First-principles data

* surface decomposition of CH₃C(CH₃)N* to CH₃C(CH₂)N* + H* on the Al termination of NiAl(100): rev-vdW-DF2 (remark: this method missed its lab check) Ea from the adsorbed reactant 0.91 eV
* Au4 cluster adsorbed on clean InP(110), unreacted with the surface: rev-vdW-DF2 (remark: the same calculation in r2SCAN+rVV10 missed its lab check; rests on an intact structure that is metastable against reacting with the surface; the flat form isn't level) energy of the heaped or upright form relative to the flat-lying form 0.59 eV
* HfC in Fm-3m, Mg on Hf's site: optB86b-vdW on r2SCAN geometries (remark: not checked against measurements) heat of solution of magnesium (references: bulk Mg and bulk Hf) 4.56 eV
* clean Co(0001) surface, surface Co atom (bonded to H and 9 Co; level with the adsorbate-free surface's top heavy atom; one of 2 alike) beside the adsorbed product of the step NH3 → NH2* + H* (NH3 dissociates at a bond to H), coverage 1.19 per nm²: PBEsol ΔSCF on r2SCAN+rVV10 geometries (remark: its calibration, in a metal, may not carry over; the product may have lower forms; about the mean of a spin-split line) Co 2p3/2 core-level binding energy (CLBE, Fermi-level reference, aligned to one measured peak) 778.18 eV